First-principles data

Ca2NH in Fd-3m; PET-OMat-S (machine-learned potential); formation energy -0.8 eV/atom
Nb3IrPt2 in P4/mmm; r2SCAN+SOC; density of states within about 0.2 eV of the Fermi level 0.627 states/eV per atom
Sr3Au2Sn2 in C2/m; optB88-vdW (remark: doubtful: it includes the strain energy of another functional's geometry); formation energy -0.7 eV/atom
NbMo5 in C2/m; HSE06 (remark: doubtful: it includes the strain energy of another functional's geometry); formation energy -0.1 eV/atom
Pb3Hf2SnO9 in P3m1, substitutional N on the O site (NO) (site 2 of 3), substituted fraction x = 1/18; GGA-PBEsol; net spin moment of the cell 1 μB; largest spin moment on one atom 0.593 μB
SrBi2O6 in P-31m, substitutional Ge on the Bi site (GeBi), substituted fraction x = 1/6; r²SCAN; net spin moment of the cell 1 μB; largest spin moment on one atom 0.154 μB
LaPdGeP(100) surface in P4/nmm, 12.5 Å thick film; vdW-DF-cx (remark: doubtful: it includes the strain energy of another functional's geometry); surface energy 1.4 J/m2
Mg2Rh2Si in P4/mbm, neutral C interstitial, 40-atom cell; HSE06; density of states within about 0.4 eV of the Fermi level 0.230 states/eV per atom
Zr2VCN2 in P3m1, neutral N vacancy (Vac_N) (next to 6 Zr), 24-atom supercell, elemental reference states; vdW-DF-cx (remark: doubtful: it includes the strain energy of another functional's geometry); formation energy 4.2 eV
Cu3Al5(100) surface in C2/m, 4.6 Å thick film; r²SCAN (remark: doubtful); density of states within about 0.2 eV of the Fermi level 0.341 states/eV per atom
Ni2SnSb(11-20) surface in P-6m2, 5.9 Å thick film; OFR2; density of states within about 0.2 eV of the Fermi level 0.531 states/eV per atom
SrCd6ZnAg3 in Amm2; PET-OMat-S (machine-learned potential); formation energy -0.1 eV/atom